DFT results

compound & symmetry & system & functional & average DOS within approximately ±0.2 eV of the Fermi level [states/eV per atom] \\
\hline
SrCaRu$_2$O$_6$ & Amm2 & - & rev-vdW-DF2 & 0.651 \\
NbWS4 & - & sheet & DFT (PBE) & 0.429 \\
TaMo$_3$C$_4$ & Cmmm & - & TPSS & 0.549 \\
RuCoNiGe$_6$ & P3m1 & [1$\bar{1}$00], [0001] shear strain component = +5.4% & r2SCAN meta-GGA & 0.406 \\